Calculated properties

oxidative addition reaction [Ru(tmm)(CO)2] + PH3 → [RuH(PH2)(tmm)(CO)2] in the gas phase, tmm: trimethylenemethane by ωB97X-D3(BJ) => Hirshfeld partial charge on the Ru atom of the first reactant 0.34 e, reacting P-H bond distance in reactant 2 1.42 Å, Mayer bond order of the reacting P-H bond in the second reactant 0.98, phosphorus partial charge in reactant 2 (Hirshfeld scheme) 0.02 e
gas-phase oxidative addition Ru(chd)(CO)2 + HF → RuH(chd)F(CO)2, chd: 1,3-cyclohexadiene by ωB97X-D3(BJ) => Hirshfeld partial charge on the Ru atom of the first reactant 0.30 e, reacting F-H bond distance in reactant 2 0.93 Å, Mayer bond order of the reacting F-H bond in the second reactant 0.97, fluorine partial charge in reactant 2 (Hirshfeld scheme) -0.22 e